First-principles data

rhombohedral Ga$_{5}$As$_{3}$Sb$_{2}$ (R3m), +1.2% biaxial strain parallel to (11-20) | r2SCAN | strain energy per atom: 2.890 meV/atom | mean in-plane stress (negative in compression): 1.587 GPa
tetragonal Fe$_{2}$CoPd$_{5}$ intermetallic (P4/mmm) | PBE | D(E) averaged from about 0.2 eV below to about 0.2 eV above E$_{F}$: 0.655 states/eV per atom | spin polarisation near the Fermi level: -54.12 % | largest atomic spin magnetic moment: 3.079 μ_B
tetragonal VO$_{2}$ (vanadium oxide) (I4$_{1}$/amd) | PBE | net magnetization: 0.3 μB per atom
monoclinic WMoO$_{6}$ (tungsten molybdenum oxide) (P2$_{1}$/m), -1.5% biaxial strain parallel to (001) | PBEsol | strain energy per atom: 4.997 meV/atom | mean in-plane stress (negative in compression): -3.657 GPa